DFT results

When Na2LiO3 in Cm is calculated with r²SCAN+D3(BJ) (remark: doubtful: it includes the strain energy of another functional's geometry), the ΔE_mix vs. C2/m LiO and C2/m NaO is 39.91 meV per atom.